Simulation summary

WMn2Ga (Fm-3m, cubic), neutral Mn vacancy, 32-atom simulation cell by PBEsol => mean outward shift of the defect site's first shell of neighbours -0.078 Å, largest shift of a host atom 0.139 Å
BaGaAl (P4/nmm, tetragonal), (100) facet, 8.9 Å slab by N12-SX => work function 2.48 eV
Rb2Mn3Se4 (Ibam, orthorhombic), neutral Se vacancy, 36-atom cell, μ_i = μ_i(pure element) by MACE-MPA-0 (machine-learned potential) (remark: not the ground state) => formation energy 3.07 eV
SrMg3Cu (P21/m, monoclinic), (110) facet, 8.1 Å slab by r2SCAN => calculated band gap 0.00 eV
Fe5Al3B2 (P4/mbm, tetragonal), O-on-B substitution, doped with 12.5% oxygen by PBEsol => lattice constant a 8.594 Å, lattice constant c 2.754 Å, mean distance from the doped site to its 6 nearest neighbours 1.942 Å, change in volume per atom 0.200 %
Y3Cu4Si2Ge2 (Cm, monoclinic) by SevenNet-0 (machine-learned potential) => volume 17.4 Å³/atom
BaAu2BiSb (P4/nmm, tetragonal) by WC => density of states within about 0.2 eV of the Fermi level 0.394 states/eV per atom
CdTe, Sn-on-Cd substitution, 1 out of 16 by r2SCAN => substitution energy 1.46 eV